DFT results

r2SCAN meta-GGA gives trigonal Fe-Co compound Fe3Co5 in P3m1, trigonal (remark: doubtful) a volume of 11 A^3/atom. DFT (PBEsol) predicts that Al substituting for Si (5-fold site) in orthorhombic lanthanum gold copper silicide La2AuCu4Si3 in C222, orthorhombic (1 in 9) has a density of states within about 0.4 eV of the Fermi energy of 0.460 states/eV per atom. DFT (PBEsol) predicts that S substituting for B in trigonal Ca3Pd9B2Ge in P-3m1, trigonal (1 in 4) has a density of states within about 0.4 eV of the Fermi energy of 0.328 states/eV per atom. r2SCAN+rVV10 gives Re substituting for Te (3-fold site) in GeAs2Te4 in R-3m (1 in 16) an average bond length at the dopant site (3 nearest neighbors) of 2.396 Å and a lattice volume change on a per-atom basis of -3.726 %. optB88-vdW predicts that a Nb substitutional in gray tin (Sn) (12.5% Nb) has a density of states within about 0.4 eV of the Fermi energy of 0.607 states/eV per atom. HSE06 hybrid DFT gives the (110) surface of RuIr5 in P4/mmm (3.8 Å film) a WF of 5.8 eV. HSE12 predicts that a sheet of PdGeS3 in Cmc21 (3 layers) (remark: doubtful: the cell may not be fully relaxed) has a calculated minimum direct band gap of 2.529 eV. TM predicts that orthorhombic palladium telluride Pd4Te(0 1 0) in Fdd2, orthorhombic (13.2 Å film) (remark: doubtful: it includes the strain energy of another functional's geometry) has a surface formation energy of 1.1 J/m².